Calculated properties

When the Al-doped (21-31) twin boundary in hcp Ru (number of solute atoms per unit GB area = 1.07 nm⁻²) is calculated with GGA-PBEsol (remark: the same calculation in r2SCAN missed its lab check), the lowest segregation energy E_seg,min with respect to the most stable solute site in bulk Ru (negative if bound) is -0.65 eV.